First-principles data

Formula; Space group; Case; Method; Calculated band gap [eV]
MgC2; I4/mmm; -; HSE06@PBE; 2.6
SnO2; -; atomically thin sheet; HSE06; 4.1